{"compound": "CaCu2Si2", "space_group": "I4/mmm", "method": "GGA-PBEsol", "remark": "not checked against measurements", "total EPC strength λ": 0.261, "transport e-ph coupling strength in the a direction, λtr,a": 0.267, "transport EPC constant λtr (c axis)": 0.274, "logarithmically averaged phonon energy ħω_log [meV]": 21.9}
{"compound": "the reaction Ni(PF3)4(g) + 1/2 Si2H6(g) → NiSi(s) + 4 PF3(g) + 3/2 H2(g)", "method": "ωB97M-V with measured sublimation enthalpies and rev-vdW-DF2's formation energy of the solid", "remark": "this method missed its lab check", "reaction enthalpy at 298 K [eV]": -0.25}